First-principles data

According to harmonic transition-state theory on r²SCAN+rVV10//rev-vdW-DF2, the reaction HCOOH* → HCO* + OH* on Ru(0001) precovered with 2.9 tmm per nm² (1.02 nm² cell, tmm: trimethylenemethane) (remark: the same calculation in rev-vdW-DF2 missed its lab check on clean surfaces' barriers; any barrier to entering the layer is left out) has a log₁₀ of the reaction probability per gas-surface collision at 300 °C, without blocking by the layer of 0.0.